Calculated properties

Ir4Pt2Al3Co3 (I4/mmm)
functional: r2SCAN-L
remark: doubtful: it includes the strain energy of another functional's geometry
formation energy: -0.4 eV/atom

MoInO4 (I4_1md)
functional: r²SCAN
magnetic moment: 0.2 μB/atom

Hf2PdSi2 (Immm), substitutional As impurity at the Si site (As_Si), 1 in 16
functional: HSE06
density of states within about 0.4 eV of the Fermi level: 0.390 states/eV per atom

FeCo4Ni4 (I4/mmm), substitutional Pt impurity at the Ni site (Pt_Ni), 1 in 12
functional: r²SCAN
density of states within about 0.4 eV of the Fermi level: 0.935 states/eV per atom
spin polarisation near the Fermi level: -71.16 %
net spin moment of the cell: 38.83 μB
largest spin moment on one atom: 3.033 μB